Computed values

crystal & space group & method & energy of mixing from CaAl2Si2O8 and CaAl2Ge2O8 in the P-3 structure [meV/atom] \\
\hline
Al$_{2}$CaSiGeO$_{8}$ & P3 & RPA@r2SCAN & 5.664 \\